{"compound": "monoclinic Na2S2O5", "space_group": "P21/m", "method": "r2SCAN meta-GGA", "mass per unit volume [g/cm³]": 2.54, "energy relative to competing phases [meV/atom]": 116, "atomization energy per atom [eV per atom]": 4.09}